Computed values

When Al3 Ca8 Fe5 O20 (space group P1, triclinic) is calculated with r2SCAN+U, the elastic tensor component C11 is 237 GPa, the elastic tensor component C12 is 125 GPa, the elastic tensor component C13 is 67.5 GPa, the elastic tensor component C22 is 241 GPa, the elastic tensor component C23 is 98.5 GPa and the elastic tensor component C33 is 246 GPa.
When Cr1 O6 V2 (space group P4₂/mnm, tetragonal) is calculated with r2SCAN+U, the volume magnetization μ0M is 0.53 T and the spin polarization at EF is 100 %.
We ran r²SCAN on Bi1 Ga1 Ge1 O5 (space group C2/c, monoclinic) and found that its me* is 0.94 m₀.
We ran r2SCAN+rVV10 on Ba6 O1 Sb3 (space group Cmc2₁, orthorhombic) and found that its cell volume per atom is 43.7 Å^3/atom.